| compound | symmetry | functional | net magnetization [μB/atom] | observed |
|---|---|---|---|---|
| MnPdAuZn | #119 | r2SCAN | 0.0 | - |
| Fe2RuGa | F-43m | r2SCAN | 1.5 | - |
| Gd₂Co₇B₃ | #191 | r2SCAN | 0.1 | saturation moment per atom = 0.875 μB |
| ordered V₃W₁.₅Mo₀.₅ | #11 | r2SCAN | 0.1 | - |